Computed values

- SrAgSi (strontium silver silicide) [I-4m2, tetragonal], neutral vacancy on the Sr sublattice (next to 8 Ag and 4 Si), 30-atom supercell, elemental reference states: PBEsol defect formation energy 3.21 eV
- LaCo2SiP [I4mm, tetragonal], substitutional C on the P site, site fraction 1/5: PBEsol density of states within about 0.4 eV of the Fermi level 0.742 states/eV per atom, spin polarisation near the Fermi level 14.04 %, net spin moment of the cell 4.169 μB, largest spin moment on one atom 0.498 μB
- V2AlC MAX phase [P63/mmc], Mg substituting for V, 1 in 16: r²SCAN lattice constant a 2.895 Å, lattice constant c 13.22 Å, mean distance from the doped site to its 3 nearest neighbours 2.153 Å, change in volume per atom 1.518 %
- Mg2ZnN2 [I4/mmm]: r²SCAN lattice constant a 3.128 Å, lattice constant c 12.13 Å, density 3.973 g/cm³, mean distance to the nearest neighbour 1.955 Å, shortest distance between two atoms 1.825 Å
- PtNi2 [Cmcm], (001) surface, 9.2 Å film: PBEsol+DMFT largest lasting moment of a d shell in the paramagnet 0.696 μB, largest instantaneous moment of a d shell 1.065 μB, mass enhancement of the quasiparticles 2.362
- Mo2SeTe3 [P2/m, monoclinic], nanosheet, 4-layer stack: WC electron affinity 4.16 eV
- AuGaTe2 (gold gallium telluride) [P1, triclinic], neutral Au on the Ga site (next to 1 Au and 4 Te), 32-atom supercell, elemental reference states: r2SCAN+D3(BJ) defect formation energy 1.41 eV
- Y2IrRh3Ge4 (yttrium iridium rhodium germanide) [P-4m2, tetragonal], neutral Ir self-interstitial, 30-atom supercell, elemental reference states: LDA (remark: doubtful: it includes the strain energy of another functional's geometry) defect formation energy 1.87 eV